Q: What does optPBE-vdW give for Al3NiTa2 (R-3m)?
A: The DOS near E_F (about ±0.4 eV) is 0.576 states/eV per atom.

Q: What does DFT-r2SCAN give for Ga4Pd8Y (C2/m)?
A: The DOS near E_F (about ±0.4 eV) is 0.388 states/eV per atom.

Task: estimate the MS0 result for Co_Ru in PdRuYLa (F-43m) (1 in 8).
Answer: DOS near E_F (about ±0.4 eV) 0.522 states/eV per atom

Task: estimate the DFT-PBEsol result for La5Pb3Sb (P63/mcm).
Answer: DOS near E_F (about ±0.4 eV) 0.995 states/eV per atom

Q: What does TM give for BiRhCa (Pnma)?
A: The DOS near E_F (about ±0.4 eV) is 0.622 states/eV per atom.

Task: estimate the DFT-PBEsol result for MnVZr2Ge2 (P-4m2) (remark: doubtful).
Answer: DOS near E_F (about ±0.4 eV) 0.653 states/eV per atom, DOS spin polarization near E_F 11.19 % and maximum local spin moment 1.938 μB

Q: What does r2SCAN+rVV10 give for V_Mo^{0} in NiCoMo2 (I4/mmm) (32-atom cell)?
A: The DOS near E_F (about ±0.4 eV) is 0.747 states/eV per atom, the DOS spin polarization near E_F is 14.56 %, the total spin moment m_s of the cell is 8.338 μB and the maximum local spin moment is 1.390 μB.

Q: What does DFT-r2SCAN give for In_Sn in Sn2Ir (Fm-3m) (1 in 16)?
A: The DOS near E_F (about ±0.4 eV) is 0.417 states/eV per atom.

Q: What does HSEsol give for CuAl2-type In2Ag (remark: doubtful)?
A: The DOS near E_F (about ±0.4 eV) is 0.306 states/eV per atom.

Q: What does DFT-HSE06 give for Zr substituting for Cr (12-fold site) in Cr (Pm-3n) (1 in 32)?
A: The DOS near E_F (about ±0.4 eV) is 0.517 states/eV per atom.

Task: estimate the r2SCAN+SOC result for Zr substituting for Y (16-fold site) in Y3Zn2Al7 (C2/m) (1 in 9).
Answer: DOS near E_F (about ±0.4 eV) 0.358 states/eV per atom

Task: estimate the DFT-PBEsol result for Cu2UAs2 (P-3m1).
Answer: DOS near E_F (about ±0.4 eV) 1.019 states/eV per atom, DOS spin polarization near E_F 90.99 % and maximum local spin moment 1.832 μB